With r2SCAN, we obtain for La2Ni7Ga12 [P-6] an atomic volume of 15.3 Å³/atom.
With r2SCAN, we obtain for Y6Mg23Au [Fm-3m] a L* of 86, a CIE a* of 0.00, a colour coordinate b* of 0.00 and a chroma C* of 1.